According to r2SCAN ΔSCF on r2SCAN+rVV10 geometries, a Br atom (bonded to Si of the surface) of reacted HfBr4 (split into Br3ClHf (with Cl from the slab, with no bond to the surface) and Br (on Si)) on chlorine-passivated Si(100)-2×1 surface with a single Cl on every dimer atom (adsorbed at a surface density of 0.85 × 10¹⁴ per cm²) (remark: not checked against measurements; other products may be lower) has a core-level Br 3d5/2 binding-energy shift (relative to Br bonded to Hf in gaseous HfBr4) of -1.51 eV, an initial-state part of the Br 3d5/2 shift (relative to Br bonded to Hf in gaseous HfBr4) of 0.19 eV and a final-state (screening) part of the Br 3d5/2 shift (relative to Br bonded to Hf in gaseous HfBr4) of -1.70 eV.
At the r2SCAN ΔSCF on r2SCAN+rVV10 geometries level, a Br atom (bonded to 3 Cu of the surface) of reacted BBr3 (split into BBr2 (on Cu) and Br (on Cu)) on uncovered (111) face of copper (adsorbed at a surface density of 1.14 × 10¹⁴ per cm²) (remark: not checked against measurements; other products may be lower) shows a core-level Br 3d5/2 binding-energy shift (relative to Br bonded to B in gaseous BBr3, after adding the adsorbate-free surface's work function) of -3.18 eV, an initial-state part of the Br 3d5/2 shift (relative to Br bonded to B in gaseous BBr3, after adding the adsorbate-free surface's work function) of -0.11 eV and a final-state (screening) part of the Br 3d5/2 shift (relative to Br bonded to B in gaseous BBr3, after adding the adsorbate-free surface's work function) of -3.07 eV.
According to r2SCAN ΔSCF on r2SCAN+rVV10 geometries, a Br atom (bonded to 3 Ru of the surface; one of 3 alike) of reacted SiBr4 (split into BrSi (on Ru) and 3 × Br (on Ru)) on uncovered (0001) face of ruthenium (adsorbed at a surface density of 0.99 × 10¹⁴ per cm²) (remark: not checked against measurements; other products may be lower) has a core-level Br 3d5/2 binding-energy shift (relative to Br bonded to Si in gaseous SiBr4, after adding the adsorbate-free surface's work function) of -2.24 eV, an initial-state part of the Br 3d5/2 shift (relative to Br bonded to Si in gaseous SiBr4, after adding the adsorbate-free surface's work function) of 0.76 eV and a final-state (screening) part of the Br 3d5/2 shift (relative to Br bonded to Si in gaseous SiBr4, after adding the adsorbate-free surface's work function) of -3.00 eV.
At the r2SCAN ΔSCF on r2SCAN+rVV10 geometries level, a Br atom (in Br2HHfS; bonded to Hf; one of 2 alike) of the adsorbed product of the step O-HfBr3* + H2S → O-HfBr2(SH)* + HBr (earlier: HfBr4 binds at O-H and loses Br as HBr) on (101)-oriented α-cristobalite SiO2 with a single-silanol surface concentration of 4.9 × 10¹⁴ cm⁻² (adsorbed at a surface density of 0.61 × 10¹⁴ per cm²) (remark: not checked against measurements; the product may have lower forms) shows a core-level Br 3d5/2 binding-energy shift (relative to Br bonded to Hf in gaseous HfBr4) of -1.36 eV, an initial-state part of the Br 3d5/2 shift (relative to Br bonded to Hf in gaseous HfBr4) of -0.80 eV and a final-state (screening) part of the Br 3d5/2 shift (relative to Br bonded to Hf in gaseous HfBr4) of -0.56 eV.